At the r²SCAN+rVV10 level, a Cu-on-Ir substitution (Cu_{Ir}) (site 1 of 3) in Ir4TiLa2Ge3 [C222] (1 in every 12 substituted) shows an energy of substitution of 1.21 eV.